Computed values

Task: estimate the r2SCAN result for orthorhombic Ni₅Ir₅La₂ [Pmmm].
Answer: unit-cell parameter a 4.023 Å, lattice constant b 5.271 Å and cell parameter along the c axis 8.945 Å

Task: estimate the PBEsol result for monoclinic Zn₅MgSSe₅ [Pm].
Answer: unit-cell parameter a 6.913 Å, lattice constant b 3.979 Å and cell parameter along the c axis 9.763 Å

Q: What does r2SCAN give for BaIn4Ga3 [P4/mmm]?
A: The unit-cell parameter a is 4.959 Å and the cell parameter along the c axis is 8.330 Å.

Task: estimate the HSE06+D3 result for a Sn-for-Si substitution (SnSi) in orthorhombic SiSe₂ [Ibam] (25% Sn doping).
Answer: unit-cell parameter a 5.940 Å, lattice constant b 10.46 Å, cell parameter along the c axis 6.061 Å, average distance from the dopant site to its 4 nearest neighbors 2.508 Å and relative variation of the volume per atom 4.808 %

Task: estimate the r2SCAN result for monoclinic Pd₄La₃ [P2₁/m].
Answer: unit-cell parameter a 4.089 Å, lattice constant b 15.22 Å and cell parameter along the c axis 5.728 Å

Q: What does r2SCAN give for Sn substituting for Si in Mg2Si [Pnma] (1 in 16)?
A: The unit-cell parameter a is 7.030 Å, the lattice constant b is 4.213 Å, the cell parameter along the c axis is 8.024 Å, the average distance from the dopant site to its 9 nearest neighbors is 2.942 Å and the relative variation of the volume per atom is 1.334 %.

Task: estimate the r2SCAN result for a H-for-C substitution (HC) (4-fold site) in rhombohedral Al₈C₃N₄ [R-3m] (substitution level 1/9).
Answer: unit-cell parameter a 3.182 Å, cell parameter along the c axis 56.23 Å, average distance from the dopant site to its 4 nearest neighbors 2.052 Å and relative variation of the volume per atom -0.421 %

Q: What does r2SCAN give for Ba substituting for Rb in Rb2CdFCl3 [Immm] (1 in 10)?
A: The unit-cell parameter a is 4.431 Å, the lattice constant b is 5.204 Å, the cell parameter along the c axis is 16.90 Å, the average distance from the dopant site to its 9 nearest neighbors is 3.139 Å and the relative variation of the volume per atom is 0.859 %.

Task: estimate the r2SCAN result for Cs2CaF4 [I4/mmm].
Answer: unit-cell parameter a 4.489 Å and cell parameter along the c axis 14.87 Å

Q: What does r2SCAN give for cubic WTa₆Zr [Pm-3]?
A: The unit-cell parameter a is 5.301 Å, the crystallographic density D_x is 15.17 g/cm3, the mean nearest-neighbour distance is 2.696 Å and the mean nearest-neighbour (NN) distance of zirconium for a coordination number of 12 is 2.973 Å.

Q: What does PBEsol give for triclinic Ga₂InNAs₂ [P1]?
A: The unit-cell parameter a is 3.784 Å, the lattice constant b is 5.375 Å, the cell parameter along the c axis is 6.653 Å, the crystallographic density D_x is 5.859 g/cm3, the mean nearest-neighbour distance is 2.176 Å and the mean Ga NN distance is 2.032 Å.

Task: estimate the r2SCAN result for a Cr-for-Mg substitution (CrMg) in layered hexagonal MoMgN₂ (substitution level 1/8).
Answer: unit-cell parameter a 2.912 Å, cell parameter along the c axis 10.52 Å, average distance from the dopant site to its 6 nearest neighbors 2.130 Å and relative variation of the volume per atom 0.067 %

Q: What does r2SCAN give for a Co-for-Pd substitution (CoPd) (next to 4 Mo and 8 Pd) in tetragonal Pd₆MoMg [P4/mmm] (substitution level 1/24)?
A: The unit-cell parameter a is 3.886 Å, the cell parameter along the c axis is 7.863 Å, the average distance from the dopant site to its 12 nearest neighbors is 2.679 Å and the relative variation of the volume per atom is -0.984 %.

Q: What does r2SCAN give for rhombohedral Al₂GaIn₄As₇ [R3m]?
A: The unit-cell parameter a is 4.185 Å and the cell parameter along the c axis is 72.06 Å.

Task: estimate the r2SCAN result for an Ag-for-Nb substitution (AgNb) in L12 Ir₃Nb (25% Ag doping).
Answer: unit-cell parameter a 3.905 Å, average distance from the dopant site to its 12 nearest neighbors 2.781 Å and relative variation of the volume per atom 0.064 %

Task: estimate the r2SCAN result for tetragonal Al₄W₂Sc [I4/mmm].
Answer: unit-cell parameter a 6.603 Å and cell parameter along the c axis 5.292 Å

Task: estimate the r2SCAN result for hexagonal SnNiMg₁₄ [P-6m2].
Answer: unit-cell parameter a 6.255 Å and cell parameter along the c axis 9.991 Å

Task: estimate the r2SCAN result for hexagonal Ti₄N₂PSb [P-6m2].
Answer: unit-cell parameter a 3.202 Å and cell parameter along the c axis 11.99 Å

Q: What does r2SCAN give for Ru substituting for Ti in Ti2C [I41/amd] (1 in 16)?
A: The unit-cell parameter a is 6.036 Å, the cell parameter along the c axis is 8.602 Å, the average distance from the dopant site to its 3 nearest neighbors is 2.094 Å and the relative variation of the volume per atom is -2.152 %.

Task: estimate the r2SCAN result for a Mn-for-Cu substitution (MnCu) in orthorhombic CuYSrSe₃ [Cmcm] (substitution level 1/6).
Answer: unit-cell parameter a 4.095 Å, lattice constant b 13.59 Å, cell parameter along the c axis 10.63 Å, average distance from the dopant site to its 4 nearest neighbors 2.506 Å and relative variation of the volume per atom 0.586 %

Q: What does r2SCAN give for orthorhombic AlInSc₂N₄ [Cmmm]?
A: The unit-cell parameter a is 6.285 Å, the lattice constant b is 8.917 Å and the cell parameter along the c axis is 3.124 Å.

Task: estimate the r2SCAN result for a Mg-for-Ti substitution (MgTi) (site 3 of 3) in tetragonal Ir₃Ti₅ [P4/mmm] (substitution level 1/20).
Answer: unit-cell parameter a 3.068 Å, cell parameter along the c axis 12.92 Å, average distance from the dopant site to its 14 nearest neighbors 2.918 Å and relative variation of the volume per atom 0.313 %

Q: What does r2SCAN give for an Ag-for-Ir substitution (AgIr) in tetragonal In₆Ir [P4/mmm] (substitution level 1/4)?
A: The unit-cell parameter a is 4.598 Å, the cell parameter along the c axis is 8.087 Å, the average distance from the dopant site to its 8 nearest neighbors is 2.868 Å and the relative variation of the volume per atom is 1.382 %.

Task: estimate the r2SCAN result for an In-for-Sb substitution (InSb) in trigonal Pt₂SbSe₃ [P-3] (substitution level 1/6).
Answer: unit-cell parameter a 7.647 Å, cell parameter along the c axis 5.111 Å, average distance from the dopant site to its 6 nearest neighbors 2.916 Å and relative variation of the volume per atom 0.328 %

Task: estimate the r2SCAN result for a Mg-for-In substitution (MgIn) in hexagonal In₃Ti₅ [P6₃/mcm] (substitution level 1/12).
Answer: unit-cell parameter a 8.063 Å, cell parameter along the c axis 5.421 Å, average distance from the dopant site to its 11 nearest neighbors 2.927 Å and relative variation of the volume per atom -0.158 %

Task: estimate the PBEsol result for P substituting for S in Rb2CoS2 [Ibam] (5% P) (remark: not the ground state).
Answer: unit-cell parameter a 6.928 Å, lattice constant b 13.01 Å, cell parameter along the c axis 5.922 Å, average distance from the dopant site to its 2 nearest neighbors 2.116 Å and relative variation of the volume per atom 0.092 %

Q: What does PBEsol give for Hf4Mn3Ir [Pmmm]?
A: The unit-cell parameter a is 3.155 Å, the lattice constant b is 4.482 Å, the cell parameter along the c axis is 8.862 Å, the crystallographic density D_x is 14.19 g/cm3, the mean nearest-neighbour distance is 2.697 Å and the mean nearest-neighbour (NN) distance of hafnium for a coordination number of 8 is 2.731 Å.

Experimentally, Ti (P63/mmc) has a = 2.95, c = 4.72 Å (α, hcp, phase stable below 880 C).
Q: What does r2SCAN give for α-Ti?
A: The unit-cell parameter a is 2.932 Å and the cell parameter along the c axis is 4.649 Å.

Q: What does rVV10 give for As substituting for S (site 2 of 2) in Tl3BS3 [P21/m] (1 in 12)?
A: The unit-cell parameter a is 6.276 Å, the lattice constant b is 9.720 Å, the cell parameter along the c axis is 6.453 Å, the ⟨d_NN⟩ at the dopant site is 2.059 Å and the relative variation of the volume per atom is 3.166 %.

Q: What does PBEsol give for SrLaAgZn [Pm]?
A: The unit-cell parameter a is 4.039 Å, the lattice constant b is 4.754 Å, the cell parameter along the c axis is 6.197 Å, the crystallographic density D_x is 5.899 g/cm3, the mean nearest-neighbour distance is 3.019 Å and the mean nearest-neighbour (NN) distance of strontium for a coordination number of 7 is 3.266 Å.

Task: estimate the r2SCAN result for Ni2AgSn4 [C2/m] (remark: doubtful: the k-mesh, or the interpolation on it, may be too coarse).
Answer: unit-cell parameter a 7.339 Å and lattice constant b 4.236 Å

Task: estimate the r2SCAN result for trigonal MgAs₂O₆ [P-31m].
Answer: unit-cell parameter a 4.774 Å and cell parameter along the c axis 4.532 Å